Crystal	System	Theory	In–As distance to the leaving group [angstrom]	Unsigned wavenumber of the imaginary mode [1/cm]	Length of the partially formed In-O bond [angstrom]	Entering group–reaction centre–leaving group angle [degrees]
second transition state (TS2) of In–As bond oxidation by H₂O₂ in water, In(OH)₂(H₂O)–AsH₂ InAs model cluster	1 further explicit water, etchant at 1 mol/L, multistep oxidation; at this point: In-O forms	B3LYP-D4/C-PCM	2.686	78	3.173	71